Computed values

Within r²SCAN, 15R-SiC in R3m is found to have an energy above the hull (EAH) of 0.0 meV atom⁻¹, a cohesive energy of the solid of 6.44 eV/atom and a calculated density of 3.22 g/cm³. In experiments on it, the density is 3.21 g/cm³ (15R). In experiments on SiC (phase not stated), the cohesive energy is 1230 kJ/mol.

Within r²SCAN, a dilute Nb solute in CaLa₂Mg₃ in P4/mmm (remark: it replaces Mg) is found to have a ΔH_soln (at solute saturation) of 1.18 eV, a volume change of -7.4 Å³ per solute atom and a μ_solute of 2.1 Bohr magnetons.

Within r2SCAN with HSE06 band edges, a H interstitial (Hᵢ) in BT2 in Pnma is found to have an unpaired electron number in the q = +1 state of 0.00, an unpaired electron number in the q = 0 state of 1 and an unpaired electron number in the q = -1 state of 0.00.

The (001) facet of AgRbS₃U in Cmcm (RbAgS termination above S, from the bulk band edges) was studied in r2SCAN+rVV10, where its E_vac − E_CBM equals 3.29 eV.

Br migration by the interstitial mechanism in InGaAs2 in P-4m2 (ordered zinc-blende, charge +1) was studied in r²SCAN, where its 2D migration barrier in the (0 0 1) plane equals 1.22 eV and its 3D migration energy E_m (upper bound) equals 1.33 eV.

Within r2SCAN+rVV10, the (110) surface of K2Te in Fm-3m (ending in K2Te over K2Te) is found to have a computed E_g,surf of 2.12 eV.

Within r2SCAN+U, the (101) surface of Ba2NiF6 in I4/mmm (ending in half a plane of F over Ba) is found to have a displacement of surface fluorine atoms away from the middle of the slab of -0.17 Å.

Within HSE06, Zr incorporated on the Nd sublattice (Zr_{Nd}) in BrMoNdO₄ in P1̄ (site 2i at 0.1 0.36 0.23) (remark: further charges may be stable; 4f levels left out) is found to have a (0/1+) donor level above the valence band of 2.40 eV and a (0/1+) donor level below the conduction band of 0.67 eV.

Within r2SCAN+rVV10, Ta2S in P4/nmm is found to have a formation enthalpy of -0.70 eV/atom.

Within r2SCAN+U+rVV10, the (110) facet of CrI₃Rb in C2/c (RbI termination above Rb) is found to have a displacement of surface rubidium atoms away from the middle of the slab of -0.43 Å and a displacement of surface iodine atoms away from the middle of the slab of 0.04 Å.

Within HSE06, an O vacancy (V_{O}) in tritin tetraoxide in P4₂/mbc (site 8g at 0.33 0.83 0.25) (remark: further charges may be stable) is found to have a (1+/2+) double donor level above the valence band of 0.61 eV, a (1+/2+) double donor level below the conduction band of 1.74 eV, a (0/1+) donor level above the valence band of 0.67 eV, a (0/1+) donor level below the conduction band of 1.68 eV, a (1-/0) acceptor level above the valence band of 2.03 eV and a (1-/0) acceptor level below the conduction band of 0.32 eV.

A H interstitial (Hᵢ) in Ba₃F₃N in P2₁/m (in equilibrium with the phases into which the crystal would decompose) was studied in r2SCAN with HSE06 band edges, where its formation energy with the Fermi level at midgap equals -0.08 eV.

Within HSE06, Zn vacancy in zinc-blende ZnSe in F-43m (remark: the host may rearrange around v_Zn(+1)) is found to have a (0/1+) donor level above the valence band of 0.05 eV and a (0/1+) donor level below the conduction band of 2.36 eV.

Within r2SCAN with HSE06 band edges, a native Hg interstitial (Hgᵢ) in HgS₂Zn in Cm (remark: further charges may be stable) is found to have a (1+/2+) double donor level above the valence band of 1.49 eV, a (1+/2+) double donor level below the conduction band of 0.03 eV, a (0/1+) donor level above the valence band of 1.51 eV and a (0/1+) donor level below the conduction band of 0.01 eV.

As on In's site in InGa3As4 in P-43m was studied in DD-RSH-CAM, where its (1+/2+) double donor level above the valence band equals 0.67 eV, its (1+/2+) double donor level below the conduction band equals 0.47 eV, its (0/1+) donor level above the valence band equals 1.03 eV and its (0/1+) donor level below the conduction band equals 0.11 eV.

N on O's site in PdSeO3 in P21/m (site 2e at 0.29 0.25 0.94) was studied in r2SCAN+rVV10 with HSE06 band edges, where its zero-phonon line for hole capture in charge state -1 equals 1.46 eV, its E_rel (h⁺ capture at q = -1) equals 0.36 eV, its mean phonon energy ħω for hole capture at q = -1 equals 42 meV, its lower bound on the Huang–Rhys factor S for hole capture in charge state -1 equals 8.6, its classical barrier for nonradiative hole capture in charge state -1 equals 0.83 eV and its PL band maximum ħω_max for radiative capture of a VBM hole in charge state -1 equals 1.10 eV.

Within HSE06, the (102̄) facet of Ba₄Bi₂O₉ in P1̄ (O termination above Ba₂Bi₄O₈, from the bulk band edges) is found to have an E_vac − E_CBM of 3.45 eV.

Within HSE06, C on As's site in Ba2GeAs2 in P21/c (site 4e at 0.24 0.6 0.66) is found to have a (1-/0) acceptor level above the valence band of 0.43 eV and a (1-/0) acceptor level below the conduction band of 0.48 eV.

Within r2SCAN+U+rVV10, FeMn₃O₈ in R3̄m is found to have an E_exf of 21.7 meV Å⁻², an E_exf of 51 meV atom⁻¹, a single-layer ionisation potential of 8.34 eV and a monolayer electron affinity of 6.55 eV.

Within r2SCAN with HSE06 band edges, a Zr vacancy (V_{Zr}) in HfO₈Zr₃ in I4̄2m (site 2b at 0 0 0.5) is found to have a (3+/4+) transition level above the valence band of 0.91 eV, a (3+/4+) transition level below the conduction band of 4.92 eV, a (0/1+) donor level above the valence band of 1.80 eV, a (0/1+) donor level below the conduction band of 4.03 eV, a (4-/0) transition level above the valence band of 1.83 eV and a (4-/0) transition level below the conduction band of 4.00 eV.

Within r2SCAN with HSE06 band edges, Rb vacancy in RbSn2(PO4)3 in R-3 (site 3a at 0 0 0) (remark: further charges may be stable) is found to have a (1-/0) acceptor level above the valence band of 1.56 eV and a (1-/0) acceptor level below the conduction band of 4.14 eV.

N incorporated on the O sublattice (N_{O}) in stannic selenite in P2₁/c (site 4e at 0.35 0.65 0.58) was studied in HSE06, where its (1-/0) acceptor level above the valence band equals 2.25 eV and its (1-/0) acceptor level below the conduction band equals 2.70 eV.

Sn incorporated on the P sublattice (Sn_{P}) in ZB indium monophosphide was studied in DD-RSH-CAM (remark: further charges may be stable), where its (0/1+) donor level above the valence band equals 0.33 eV, its (0/1+) donor level below the conduction band equals 1.13 eV, its (1-/0) acceptor level above the valence band equals 0.77 eV and its (1-/0) acceptor level below the conduction band equals 0.69 eV.

The (001) facet of strontium tetrafluoroberyllate in P2₁/c (F termination above F, Sr and BeF, from the bulk band edges) was studied in r²SCAN, where its E_vac − E_CBM equals 0.67 eV.